Calculated properties

1. amorphous indium-gallium oxide (1:5 In:Ga), Ga atom (bonded to 4 O; 2.82 Å from the defect) at interstitial H (charge -1; as a hydroxyl; nearest metals Ga at 2.3 Å, Ga at 2.8 Å, Ga at 2.8 Å, Ga at 2.8 Å and Ga at 3.2 Å): r²SCAN (remark: such values missed their lab check; a learned potential made the glass; the structure isn't a minimum in HSE06; metals trap two of the electrons, and in HSE06 such forms are almost never as stable as charge +1; the sign means little, as η is near 1) ⁷¹Ga QCC (C_Q) -14.3 MHz, η_Q 0.99
2. amorphous gallium-zinc oxide (5:1 Ga:Zn), Ga atom (bonded to 4 O; 3.23 Å from the defect) at interstitial H (charge -1; as a hydroxyl; nearest metals Ga at 2.4 Å, Ga at 2.5 Å, Ga at 2.8 Å, Ga at 3.0 Å and Ga at 3.2 Å): LAK on r²SCAN geometries (remark: such values missed their lab check; a learned potential made the glass; metals trap two of the electrons; includes a lasting rearrangement of the glass) ⁷¹Ga QCC (C_Q) -13.1 MHz
3. amorphous mixed oxide of indium, gallium and zinc in the atomic proportions 1:4:1, Ga atom (neighbours O at 1.82, 1.86, 1.89 and 1.94 Å; nearest metal In at 3.01 Å; 1.73 Å from the defect) at an O vacancy (charge +2; the missing O was bonded to 3 Ga; nearest metals Ga at 1.7 Å, Ga at 2.3 Å, Ga at 2.3 Å, Ga at 3.4 Å and Ga at 3.6 Å): LAK on r²SCAN geometries (remark: such values missed their lab check; a learned potential made the glass) ⁷¹Ga QCC (C_Q) 24.4 MHz, η_Q 0.70
4. amorphous indium-gallium oxide (1:2 In:Ga), Ga atom (neighbours O at 1.84, 1.89 and 1.91 Å; H at 1.52 Å; nearest metal Ga at 2.68 Å; 1.52 Å from the defect) at an O vacancy holding one H (charge -1; as H on metal; the missing O was bonded to 2 In and 2 Ga; nearest metals In at 1.8 Å, Ga at 2.0 Å, In at 2.1 Å, Ga at 2.5 Å and Ga at 3.7 Å): LAK on r²SCAN geometries (remark: such values missed their lab check; a learned potential made the glass; metals trap two of the electrons, and in HSE06 such forms are almost never as stable as charge +1; the sign means little, as η is near 1) ⁷¹Ga QCC (C_Q) 27.9 MHz, η_Q 0.94
5. amorphous gallium-zinc oxide (2:1 Ga:Zn), Ga atom (bonded to 5 O; 3.89 Å from the defect) at an O vacancy with one H 2.0 Å away (charge -1; as H on metal; the missing O was bonded to 2 Ga and 2 Zn; the metals nearest to the vacant site are Ga at 1.5 Å, Zn at 1.6 Å, Ga at 2.0 Å, Zn at 2.7 Å and Zn at 2.8 Å): r²SCAN (remark: such values missed their lab check; a learned potential made the glass; metals trap two of the electrons) ⁷¹Ga QCC (C_Q) 23.5 MHz, η_Q 0.29
6. amorphous Ga2O3, Ga atom (bonded to 4 O; 3.69 Å from the defect) at an O vacancy with one H 2.5 Å away (charge -1; as H on metal; the missing O was bonded to 3 Ga; the metals nearest to the vacant site are Ga at 1.1 Å, Ga at 1.6 Å, Ga at 2.5 Å, Ga at 3.1 Å and Ga at 3.4 Å): r²SCAN (remark: such values missed their lab check; a learned potential made the glass; metals trap two of the electrons) ⁷¹Ga QCC (C_Q) 31.7 MHz, η_Q 0.89
7. amorphous In-Ga-Zn oxide (In:Ga:Zn = 1:2:1), Ga atom (bonded to 4 O; 3.48 Å from the defect) at interstitial H (charge -1; as H on metal; nearest metals Ga at 1.5 Å, Ga at 2.6 Å, Ga at 2.8 Å, Ga at 3.4 Å and Zn at 3.4 Å): HSE06 on r²SCAN geometries (remark: such values missed their lab check; a learned potential made the glass; usually not the lowest form at this charge; includes a lasting rearrangement of the glass) ⁷¹Ga QCC (C_Q) 12.5 MHz
8. amorphous gallium-zinc oxide (1:1 Ga:Zn), Ga atom (bonded to 4 O; 3.22 Å from the defect) at an O vacancy holding one H (charge -1; as H on metal; the missing O was bonded to 1 Ga and 3 Zn; nearest metals Zn at 1.7 Å, Zn at 1.9 Å, Ga at 2.2 Å, Zn at 2.6 Å and Ga at 3.2 Å): r²SCAN (remark: such values missed their lab check; a learned potential made the glass; metals trap two of the electrons) ⁷¹Ga QCC (C_Q) 15.4 MHz, η_Q 0.66
9. amorphous mixed oxide of indium, gallium and zinc in the atomic proportions 1:1:2, Ga atom (bonded to 4 O; 2.80 Å from the defect) at interstitial H (charge +1; as a hydroxyl; nearest metals Zn at 2.4 Å, Zn at 2.6 Å, Ga at 2.6 Å, In at 2.8 Å and Ga at 2.8 Å): r²SCAN (remark: such values missed their lab check; a learned potential made the glass) ⁷¹Ga QCC (C_Q) 9.2 MHz, η_Q 0.33
10. amorphous In-Ga oxide (In:Ga = 1:1), Ga atom (bonded to 4 O at 1.84 to 1.92 Å), defect-free, quenched sample 7: LAK on r²SCAN geometries (remark: such values missed their lab check; a learned potential made the glass) ⁷¹Ga QCC (C_Q) -20.4 MHz
11. amorphous mixed oxide of indium, gallium and zinc in the atomic proportions 2:3:1, Ga atom (bonded to 4 O; 2.52 Å from the defect) at an O vacancy (charge +2; the missing O was bonded to 1 In and 2 Ga; nearest metals In at 2.0 Å, Ga at 2.3 Å, Ga at 2.5 Å, Ga at 3.5 Å and Ga at 3.7 Å): HSE06 on r²SCAN geometries (remark: such values missed their lab check; a learned potential made the glass; includes a lasting rearrangement of the glass) ⁷¹Ga QCC (C_Q) 22.3 MHz
12. amorphous mixed oxide of indium, gallium and zinc in the atomic proportions 3:2:1, Ga atom (bonded to 4 O; 3.58 Å from the defect) at interstitial H (charge +1; as a hydroxyl; nearest metals Zn at 2.4 Å, In at 2.6 Å, Zn at 2.8 Å, Ga at 3.2 Å and Ga at 3.4 Å): HSE06 on r²SCAN geometries (remark: such values missed their lab check; a learned potential made the glass) ⁷¹Ga QCC (C_Q) 22.7 MHz
13. amorphous In-Ga-Zn oxide (In:Ga:Zn = 5:1:3), Ga atom (bonded to 4 O at 1.81 to 1.85 Å), defect-free, quenched sample 5: LAK on r²SCAN geometries (remark: such values missed their lab check; a learned potential made the glass) ⁷¹Ga QCC (C_Q) -9.8 MHz
14. amorphous indium-gallium oxide (2:1 In:Ga), Ga atom (bonded to 6 O at 1.91 to 2.08 Å), undefected host, quenched structure no. 5: r²SCAN with semicore states (remark: such values missed their lab check; a learned potential made the glass) ⁷¹Ga QCC (C_Q) 12.8 MHz
15. amorphous indium-gallium oxide (3:1 In:Ga), Ga atom (bonded to 4 O; 3.52 Å from the defect) at an O vacancy holding two H (charge +2; as one H on metal and a hydroxyl; the missing O was bonded to 2 In and 2 Ga; nearest metals Ga at 1.8 Å, In at 2.4 Å, Ga at 2.4 Å, In at 2.4 Å and Ga at 3.4 Å): LAK on r²SCAN geometries (remark: such values missed their lab check; a learned potential made the glass) ⁷¹Ga QCC (C_Q) 21.8 MHz
16. a-InGaZnO4 (low density, 4.75 g/cc), Ga atom (bonded to 4 O; 2.08 Å from the defect) at an O vacancy (charge +2; the missing O was bonded to 2 In and 1 Ga; nearest metals Ga at 2.1 Å, In at 2.3 Å, In at 3.2 Å, In at 3.2 Å and Zn at 4.0 Å): HSE06 on r²SCAN geometries (remark: such values missed their lab check; a learned potential made the glass; includes a lasting rearrangement of the glass) ⁷¹Ga QCC (C_Q) 23.8 MHz